Simulation summary

Crystal  Symmetry  Functional  Result
Na4MnTeO6  C2  r²SCAN+U  occupation n_2p per O atom 5.2; barycentre of the filled part of the O 2p band referenced to the valence band edge Ev -3.24 eV
triclinic Cr4OF11  P1  r²SCAN+U  occupation n_3d per Cr atom 3.8; barycentre of the filled part of the Cr 3d band referenced to the valence band edge Ev -2.86 eV; occupation n_2p per O atom 4.6; barycentre of the filled part of the O 2p band referenced to the valence band edge Ev -3.30 eV; occupation n_2p per F atom 5.6; barycentre of the filled part of the F 2p band referenced to the valence band edge Ev -4.37 eV
SmMgTl  P-62m  r2SCAN meta-GGA  occupation n_5d per Sm atom 2.2; occupied Sm 5d band center relative to the Fermi level -1.89 eV; occupation n_6s per Tl atom 1.4; occupied Tl 6s band center relative to the Fermi level -7.33 eV; occupation n_6p per Tl atom 3.1; occupied Tl 6p band center relative to the Fermi level -1.95 eV
KCdAuS2  P2/c  r²SCAN+rVV10  occupation n_3p per K atom 6.0; barycentre of the filled part of the K 3p band referenced to the valence band edge Ev -13.45 eV; occupation n_4d per Cd atom 10; barycentre of the filled part of the Cd 4d band referenced to the valence band edge Ev -8.07 eV; occupation n_5d per Au atom 9.5; barycentre of the filled part of the Au 5d band referenced to the valence band edge Ev -3.43 eV
Hf2Ti4N3S3  C2/c  r2SCAN meta-GGA  occupation n_5d per Hf atom 2.6; occupied Hf 5d band center relative to the Fermi level -4.38 eV; occupation n_3d per Ti atom 2.7; occupied Ti 3d band center relative to the Fermi level -2.92 eV; occupation n_2p per N atom 4.1; occupied N 2p band center relative to the Fermi level -5.81 eV
orthorhombic Sc2PdCuGa4  Amm2  r2SCAN meta-GGA  occupation n_4s per Ga atom 1.1; occupied Ga 4s band center relative to the Fermi level -7.04 eV; occupation n_4p per Ga atom 2.4; occupied Ga 4p band center relative to the Fermi level -3.36 eV
orthorhombic YRuIn4  Pmma  r2SCAN meta-GGA  occupation n_5p per In atom 2.1; occupied In 5p band center relative to the Fermi level -3.19 eV
Fr2PdBi2  Cmcm  r²SCAN+rVV10  occupation n_4d per Pd atom 9.4; barycentre of the filled part of the Pd 4d band referenced to the valence band edge Ev -1.97 eV; occupation n_6s per Bi atom 1.8; barycentre of the filled part of the Bi 6s band referenced to the valence band edge Ev -10.22 eV; occupation n_6p per Bi atom 3.7; barycentre of the filled part of the Bi 6p band referenced to the valence band edge Ev -1.51 eV
monoclinic Sc6BiP2Se3  C2/m  r2SCAN meta-GGA  occupation n_3p per P atom 4.1; occupied P 3p band center relative to the Fermi level -3.60 eV; occupation n_4p per Se atom 4.8; occupied Se 4p band center relative to the Fermi level -4.65 eV
tetragonal Ta4GaP  P4/mcc  r2SCAN meta-GGA  occupation n_5d per Ta atom 4.1; occupied Ta 5d band center relative to the Fermi level -2.59 eV; occupation n_4s per Ga atom 1.0; occupied Ga 4s band center relative to the Fermi level -7.84 eV; occupation n_4p per Ga atom 2.5; occupied Ga 4p band center relative to the Fermi level -3.75 eV
CaHfO3  Cmcm  r2SCAN meta-GGA  occupation n_5d per Hf atom 1.8; barycentre of the filled part of the Hf 5d band referenced to the valence band edge Ev -2.81 eV; occupation n_2p per O atom 5.1; barycentre of the filled part of the O 2p band referenced to the valence band edge Ev -1.72 eV
orthorhombic Fr3MnO4  Imm2  r²SCAN+U+rVV10  occupation n_3d per Mn atom 4.8; barycentre of the filled part of the Mn 3d band referenced to the valence band edge Ev -4.09 eV; occupation n_2p per O atom 5.0; barycentre of the filled part of the O 2p band referenced to the valence band edge Ev -2.62 eV